We ran r2SCAN+rVV10 on NbTe4Ti in P2/m, monoclinic and found that its nearest neighbours (Ti–Te) is 2.77 Å and its nearest neighbours (Nb–Te) is 2.80 Å.